DFT results

Formula, Method, Remark, Hole barrier [eV]
"crystalline NbWC2/zirconia, with 7 O/nm² at the interface", r2SCAN with HSE06 band edges, a learned potential made the glass; doubtful, 3.693